Compound, Space group, Case, Functional, Remark, Result
"F-doped 2H-MoS2 (P63/mmc, 6.25% of S sites substituted, 2.3×10²¹ cm⁻³)", -, "bulk layered crystal, periodic array of neutral dopants, at the undoped r2SCAN+rVV10 lattice, site symmetry m, no spin-orbit coupling", LAK on r2SCAN+rVV10 geometries, "not checked against measurements; another form is close in energy, and other methods may prefer it", shift on doping of the fourth-lowest level into which the conduction band edge splits (majority spin) 0.212 eV; spectral weight of the fourth-lowest level into which the conduction band edge splits (majority spin) 27 %
InGaZnO4, P2/m, "Ga on Zn's site next to a vacancy of Zn, with its cations ordered, net spin 1 μB at charge 0 and 0 μB at charge -1", HISS, "one charge is never the lowest (negative U); from an extrapolated curve; such barriers missed their lab check, and real ones can be far lower", "Eb,p (classical, CC diagram, q = -1 before capture) 0.01 eV"
a free-standing (-201) film of 6 cation layers cut from β (C2/m) Ga2O3, -, "indexed on a 12.2 × 3.0 × 5.8 Å cell, 2×1 cell, with 2 × (O added as a peroxide) on each face per 45 Å² cell", r2SCAN+rVV10, not checked against measurements, surface stress component parallel to the 6.08 Å lattice vector (positive = tensile) -1.71 N/m; in-plane surface stress normal to the 6.08 Å lattice vector (positive = tensile) 0.28 N/m; surface shear stress magnitude along the 6.08 Å cell vector 0.27 N/m
monoclinic HfO2, P21/c, "Sc on Hf's site next to Si on Hf's site, charge -2, spin 1/2, about C1 symmetry, nucleus: O with 1 Si at 1.68 Å, 1 Hf at 2.09 Å and 1 Sc at 2.15 Å, 1.68 Å from the atom with the most spin", HSE06, -, atomic p spin population ρp (PAW sphere) 0.037 electrons
gallium monoarsenide, -, "complex of a Ga monovacancy and S on the As site, net spin 2 μB at charge 0 and 1 μB at charge -1", HISS, "the spin is unsure; the carrier changes its orbital on the way; such barriers missed their lab check, and real ones can be far lower", electron capture barrier from Marcus theory (initial charge state 0) 0.92 eV; Marcus activation energy for hole capture by the defect in charge state -1 0.01 eV
reaction Si3H8* → SiH3SiH2SiH2* + H* on Co/Si-terminated CoSi(100) precovered with 1.9 (EtCp) per nm², -, 1.56 nm² cell, harmonic transition-state theory on rev-vdW-DF2, "this method missed its lab check on clean surfaces' barriers; the barrier may be too low, as DFT didn't follow the whole path", "log10 of the backward rate constant in site⁻¹ s⁻¹ at 300 °C and unit coverages 4.3; log10 of the reactive sticking coefficient at 300 °C, neglecting site blocking by the layer 0.0"
gaseous Si2F6, -, name: hexafluorodisilane, G0W0@ωB97X-D3(BJ)//ωB97X-D3(BJ), -, "binding energy of occupied level 1, counted from the highest, with levels of like energy grouped 13.3 eV; binding energy of occupied level 2, counted from the highest, with levels of like energy grouped 16.2 eV; binding energy of occupied level 3, counted from the highest, with levels of like energy grouped 16.7 eV; binding energy of occupied level 4, counted from the highest, with levels of like energy grouped 17.5 eV; binding energy of occupied level 5, counted from the highest, with levels of like energy grouped 18.7 eV; binding energy of occupied level 6, counted from the highest, with levels of like energy grouped 18.9 eV"
"TiN(111), with a full layer of NH in the places of the next N", -, "Cl atom (bonded to Ti of the surface; accepting an H bond from N; one of 2 alike) of reacted Cl2 (split into 2 × Cl (on Ti)), coverage 1.08 per nm²", r2SCAN on r2SCAN+rVV10 geometries, an idealized termination; other products may be lower, "Bader charge on Cl in the ground state -0.67 e; QTAIM charge of Cl in the presence of the core hole, including the hole's charge 0.01 e; gain in QTAIM electron population of the adsorbate due to the core hole (exaggerates the charge transfer) 0.37"
dinickel silicide, "Pnma, No. 62", "Pd diffusion by exchange with a vacancy, on Ni's site, paired with a vacancy of Ni, axes b < a < c", RPBE on r2SCAN geometries, not checked against measurements, impurity–vacancy binding energy (positive if attractive) 0.13 eV
"amorphous multicomponent oxide with In, Ga and Zn cations in a mole ratio of 1:3:2", -, "O atom (neighbours Zn at 1.93 Å (which has 5 O), Ga at 1.94 Å (3 O), Zn at 2.10 Å (4 O), Zn at 2.10 Å (4 O); 3.27 Å from the defect) at an O vacancy (charge 0; the missing O was bonded to 2 Ga and 2 Zn; nearest metals Zn at 1.5 Å, Ga at 1.5 Å, Zn at 2.3 Å, Ga at 2.3 Å and Ga at 3.5 Å)", r2SCAN with half a core hole, such values missed their lab check; a learned potential made the glass, oxygen K-edge absorption threshold shift ΔE relative to the same atom in the absence of the defect -0.48 eV; O K-edge XAS centroid shift vs. the same atom in the defect-free structure 0.00 eV
Si substituting for Sc at the coincidence interface of Al3Sc(111) with Si-terminated 3C-SiC(111), -, "substituting on the most compressed Sc site, one solute atom per 1.16 nm², matched at 4:13 surface cells, rotated by 13.9°, SiC strained by 4.1% and 4.1%", r2SCAN, "not checked against measurements; an idealized interface, with no sites tried inside the SiC", energy of the segregated solute minus that of the solute on a substitutional site in bulk Al3Sc -1.82 eV
atomic nitrogen on W(100), -, "1.2 N atoms/nm², most stable site", rev-vdW-DF2, -, N z-coordinate relative to the top atoms of the clean slab (positive towards vacuum) 0.56 Å; r(N–nearest W) 2.17 Å; q_Bader(N) -1.40 e
amorphous-phase HfAl2O5, -, "reaction Al-O + H2 → Al-H + H-O of one molecule with one Al-O bond, at one 1.82 Å bond picked as typical, with the attacked Al bonded to 5 O, and the leaving O to 3 Al at angles of 98° and 132° to the bond", transition-state theory on r2SCAN+rVV10, not checked against measurements; a learned potential made the glass; other bonds change too; may be several orders of magnitude too high; the search is unsure in glasses with a metal; the attacked bond doesn't fully break; no tunnelling or back reaction, "common logarithm of the rate constant in s⁻¹ at T = 25 °C, given a molecule neighboring the bond -10.5; log10 of the number of reactions per bond per second at 25 °C when equilibrated with the gas at 1 bar -38.7"
"amorphous multicomponent oxide with In, Ga and Zn cations in a mole ratio of 2:3:1", -, "O atom (bonded to 1 In, 1 Ga and 1 Zn; 3.39 Å from the defect) at an O vacancy (charge 0; the missing O was bonded to 2 Ga and 1 Zn; nearest metals Ga at 1.5 Å, Zn at 1.8 Å, In at 2.5 Å, Ga at 3.0 Å and Zn at 3.2 Å)", LAK on r2SCAN geometries, such values missed their lab check; a learned potential made the glass, ¹⁷O C_Q 1.71 MHz
near-interface V_N in a pseudomorphic Al0.5Ga0.5N/GaN(0001) heterostructure, -, "6.1 Å into the GaN from interface 2, the N face, (000-1), of GaN against Al0.5Ga0.5N, at a site bonded to 4 Ga", HSE06, one site in one model, total spin magnetisation in charge state +1 0.00 μB; nearest Ga–Ga spacing across the vacancy for q = +1 3.19 Å
carborundum, "P63mc, No. 186", "6H polytype, in shear on (0001) along [2-1-10], other stresses relaxed", RPBE, -, true (Cauchy) shear stress when sheared by 21% 26.9 GPa; true (Cauchy) shear stress when sheared by 24.5% 29.0 GPa; true (Cauchy) shear stress when sheared by 28% 30.3 GPa; true (Cauchy) shear stress when sheared by 29.8% 30.5 GPa; true (Cauchy) shear stress when sheared by 30.6% 30.5 GPa
OH-terminated m-ZrO2(-111) (4.5 bridging OH nm⁻²), -, "Br atom (bonded to Hf, and to Zr of the surface; accepting an H bond from O; one of 2 alike) of intact adsorbed HfBr4, coverage 0.75 per nm²", PBEsol ΔSCF on r2SCAN+rVV10 geometries, "its lab check passed, but had no case like this; a bond of the surface opens", "EB(Br 3d5/2) (adsorbate-free surface E_vac = 0, calibrated to one experimental line) 73.76 eV"
amorphous GaZnO_x (Ga/Zn = 5/1), -, "O atom (bonded to 3 Ga and 1 Zn; 2.39 Å from the defect) at an O vacancy (charge 0; the missing O was bonded to 3 Ga; nearest metals Ga at 1.5 Å, Ga at 1.6 Å, Ga at 2.8 Å, Ga at 3.1 Å and Ga at 3.7 Å)", LAK on r2SCAN geometries, such values missed their lab check; a learned potential made the glass, ¹⁷O C_Q 4.59 MHz
the gas-phase protolysis Ta(CH3)2Cl2I + HI → Ta(CH3)Cl2I2 + CH4, -, -, r2SCAN-D4//ωB97X-D3(BJ), the same calculation in ωB97M-V missed its lab check on activation energies, ΔH‡(298 K) relative to separated reactants on the singlet surface 26.5 kJ mol⁻¹
amorphous In-Ga-Zn oxide (In:Ga:Zn = 1:2:1), -, "O atom (bonded to 1 In and 2 Ga at 1.83 to 2.08 Å), defect-free, quenched sample 6", r2SCAN, such values missed their lab check; a learned potential made the glass, ¹⁷O C_Q 4.90 MHz; ηQ 0.26
the reaction CH3C(C)C(C)CH2* → CH2C(C)C(C)CH2* + H* on Al/Ru-terminated RuAl(110), -, -, harmonic transition-state theory on RPBE//rev-vdW-DF2, -, log₁₀ of the forward rate constant kf (s⁻¹) at 200 °C 5.0; log₁₀ of the forward rate constant kf (s⁻¹) at 300 °C 6.3; log₁₀ of the forward rate constant kf (s⁻¹) at 400 °C 7.2; log10 of the backward rate constant in site⁻¹ s⁻¹ at 300 °C and unit coverages 5.9
•Ge≡Ge3 defect near the Al2O3/Ge(001) interface, -, "0.6 Å into the Ge from interface 2, the lower (001) face of Ge against Al2O3, total charge -1, reaction: Ge-H + H in a bond of the channel → bare Ge + H2", r2SCAN + harmonic transition-state theory, one path at one site in one model; the bonds that change differ from those named; only H's modes are counted; no tunnelling; not checked against measurements, forward H/D kinetic isotope effect at 125 °C 2.9; forward H/D kinetic isotope effect at 400 °C 2.0
reaction CoCp(CO)2* → CoCp(CO)* + CO* on Si-terminated CoSi2(111) precovered with 6.1 I per nm², -, 1.49 nm² cell, optB88-vdW//rev-vdW-DF2, "the same calculation in rev-vdW-DF2 missed its lab check on clean surfaces' barriers; the layer rearranges into a higher form than its reference, and a lower one may exist; the search may have missed a lower arrangement of the layer; it binds differently on the clean surface", "TS energy shift, covered minus clean surface, gas-referenced 1.52 eV"
(101) surface of α-cristobalite SiO2 bearing 2.4 trimethylsiloxy and 2.4 OH groups per square nanometer, -, "Cl atom (bonded to Sn; Cl-Sn 2.34 Å) of intact adsorbed SnCl4, coverage 0.61 per nm²", HSE06 ΔSCF on r2SCAN+rVV10 geometries, not checked against measurements; one of several forms of this termination, Cl 2p3/2 binding energy shift relative to Cl bonded to Sn in gas-phase SnCl4 -2.24 eV
β-phase Si3N4 (0001) surface with areal densities of 6.0 NH2/nm² and 6.0 NH/nm², -, "band of the bend of CH bonded to two C and Ru (mixed with the C-C stretch of CH bonded to two C and Ru; the 2nd highest in wavenumber of 4 such; one mode per cell) at the reacting site after the step N-H* + Ru(EtCp)(dmpd) → N-Ru(EtCp)* + Hdmpd (dmpd = 2,4-dimethylpentadienyl), 1.5 nm² cell", PBEsol, such values missed their lab check in r2SCAN+rVV10; the product may have lower forms, harmonic normal-mode frequency 1205 cm^-1
HfZrO4, Pc, "Ga on Hf's site next to W on Hf's site, polar orthorhombic phase, Hf and Zr in alternate (001) planes, charge -2, spin 3/2, about C1 symmetry, nucleus: Ga with 6 O at 1.93 to 2.19 Å, part of the defect, 3.52 Å from the atom with the most spin", r2SCAN on HSE06 geometries, the isotropic part lacks core polarization; in a test radical the isotropic part was over 25% off the all-electron value, ⁶⁹Ga isotropic hyperfine coupling 37.9 MHz; axial hyperfine coupling constant b of ⁶⁹Ga (with A∥ = a + 2b) 0.62 MHz
ligand-exchange pathway from RhCl3 + SiH2Cl2 to RhHCl2 + SiHCl3 in the gas phase, -, -, transition-state theory with Eckart tunneling on ωB97M-V//ωB97X-D3(BJ), "not checked against measurements; in ωB97M-V at 300 °C it's limited by collisions, so only an upper bound; a ground state's spin is unsure; needs a change of spin, so may be far slower; overstated, as the saddle lies below the reactants; a second search found a slower path, over a saddle", "log₁₀ reaction probability per collision (100 °C, singlet surface, high-pressure limit) 0.0; log₁₀ reaction probability per collision (200 °C, singlet surface, high-pressure limit) 0.0; log₁₀ reaction probability per collision (300 °C, singlet surface, high-pressure limit) -0.2; log₁₀ reaction probability per collision (400 °C, singlet surface, high-pressure limit) -0.7"
gold, "Fm-3m, No. 225", "F–vacancy complex, F next to 12 Au", r2SCAN, "rough, from a coarse k-mesh", relaxation volume ΔV_rel -6.0 Å^3
bare Rh(111), -, "band of the up-and-down vibration of H bonded to three Rh (one mode per cell) at the reacting site before the step OMe* + H* → MeOH (earlier: MeOH dissociates at a bond to H), 1.0 nm² cell", r2SCAN+rVV10, such values missed their lab check in r2SCAN+rVV10, harmonic normal-mode frequency 1146 cm^-1; harmonic wavenumber after deuteration (H → D) 812 cm^-1
interstitial Rh in a-C:H (36 at.% H), -, "charge -1, mean over cells' lowest sites", r2SCAN, the glass is a bond-switching model, q_Bader(Rh) 0.14 e; net spin moment 0.0 μB
lateral Cl diffusion within the coincidence-lattice interface of Rh(111) on N-terminated TiN(111), -, "matched at 16:13 surface cells, rotated by 13.9°, TiN strained by -0.4% and -0.4%", RPBE, the same calculation in r2SCAN missed its lab check; an idealized interface, "diffusion activation energy along [-101], including any defect formation 1.67 eV; diffusion activation energy along [1-21], including any defect formation 1.67 eV; change in diffusion activation energy from bulk to boundary (direction of lowest activation energy) -0.93 eV; activation energy in the easiest direction minus the bulk value, plus the segregation energy -2.50 eV"
clean InP(110), -, "Si atom (in Cl3Si; bonded to 3 Cl, and to P of the surface) of reacted SiCl4 (split into Cl3Si (on P) and Cl (on In)), coverage 0.68 per nm²", r2SCAN+rVV10, other products may be lower, shortest Si-Cl bond distance 2.02 Å; longest Si-Cl bond distance 2.07 Å; Si–P bond length to the surface 2.20 Å; z coordinate relative to the highest non-hydrogen atom of the slab without adsorbate 1.4 Å